DFT results

PET-MAD-S 1.6 (machine-learned potential) run on Pd3Cu2Ge in Cmmm, -3% uniaxial strain along [010] finished: lowest zone-center optical phonon frequency (negative if imaginary) = 90.44 cm-1
DFT-PBEsol run on BaInSiH in P3m1 finished: lowest zone-center optical phonon frequency (negative if imaginary) = 100.5 cm-1
DFT-PBEsol run on Pb3MgSe2Te2 in R3m, (10-10)-plane biaxial strain: +2%, cell clamped out of plane finished: lowest zone-center optical phonon frequency (negative if imaginary) = 33.65 cm-1
DFT-PBEsol run on Ba4SbCl5 in Immm finished: lowest zone-center optical phonon frequency (negative if imaginary) = 40.37 cm-1